- HfSnSe₄ in C2/m, +3.6% (100) biaxial strain: PBE+D3(BJ) volume per atom 26 Å³/atom
- ordered Nb₀.₅Ta₀.₅Mo in P4/mmm: PET-OMAD-S (machine-learned potential) bulk modulus 208 GPa
- Al2AsSb in R3m, +1.5% biaxial strain in the (0001) plane, other dimensions held: PBE+D3 calculated lowest direct bandgap 0.357 eV
- TiNbNi₃Al₃ in R3m: PET-OMat-S (machine-learned potential) volume per atom 14 Å³/atom
- In₃AlN₃As in Pmmm: LDA heat of formation -0.1 eV atom⁻¹
- Re4S4SeTe3 in Pm: PBE+D3(BJ) electronic density of states near the Fermi level (within about 0.4 eV) 0.311 states/eV per atom
- CoTiAl2 in R3m, on the lattice of CoCuAl2: PBEsol electronic density of states near the Fermi level (within about 0.2 eV) 1.070 states/eV per atom, avg. Fermi velocity vF 2.337 10⁵ m/s, max. atomic spin moment ms 0.084 Bohr magnetons, Drude plasma energy ħω_p averaged over directions 4.084 eV, in-plane Drude plasma frequency 4.127 eV, free-carrier plasma energy in the c direction 3.997 eV
- zinc-blende GeC: MACE-MPA-0 (machine-learned potential) heat of formation 0.4 eV atom⁻¹